First-principles data

## Ca4PdAu2Ag (R-3m), neutral gold vacancy (V_Au), 32-atom supercell, elemental reference states
PBEsol results
defect formation energy: 1.51 eV

## Fe4CoAl (P4/mmm), neutral Fe-on-Al antisite, 24-atom cell, from the pure elements
PET-OMat-S (machine-learned potential) results
defect formation energy: 0.47 eV

## In6P2As3Sb (P1), neutral In vacancy (site 3 of 6), 24-atom cell, from the pure elements
MS1 results
remark: doubtful: it includes the strain energy of another functional's geometry
defect formation energy: 2.21 eV

## Ta3Ti2C5 (R-3m), neutral Ta vacancy (site 2 of 2), 40-atom cell, from the pure elements
PET-MAD-S 1.6 (machine-learned potential) results
defect formation energy: 4.46 eV

## ScRuGa (P-62m), neutral scandium vacancy (V_Sc), 27-atom supercell, elemental reference states
rMS-RPBEl results
remark: doubtful: it includes the strain energy of another functional's geometry
defect formation energy: 3.43 eV

## MgSn2 (R32), neutral tin vacancy (V_Sn) (next to 4 Mg and 8 Sn), 24-atom supercell, Sn-rich conditions
LDA results
remark: doubtful: it includes the strain energy of another functional's geometry
defect formation energy: 0.40 eV

## Mn3Se4Te2 (P3m1), neutral selenium vacancy (V_Se) (site 1 of 4), 36-atom supercell, elemental reference states
rVV10 results
defect formation energy: 1.36 eV

## In3PSb2 (P3m1), neutral phosphorus on the indium site (P_In) (site 4 of 6), 36-atom supercell, elemental reference states
PBEsol results
defect formation energy: 2.07 eV

## Nb4Ru (P-1), neutral H interstitial, 35-atom cell, Ru-rich
r2SCAN results
defect formation energy: -0.14 eV

## La2Cr2C3 (C2/m), neutral interstitial hydrogen atom (H_i), 28-atom supercell, elemental reference states
OFR2 results
remark: doubtful: it includes the strain energy of another functional's geometry
defect formation energy: -0.59 eV

## Sr4SbTe3 (Pm-3m), neutral tellurium vacancy (V_Te), 32-atom supercell, elemental reference states
PBEsol results
defect formation energy: 1.76 eV

## MnI4 (P-1), neutral I vacancy (1-fold site), 30-atom cell, Mn-rich
rVV10 results
defect formation energy: 0.07 eV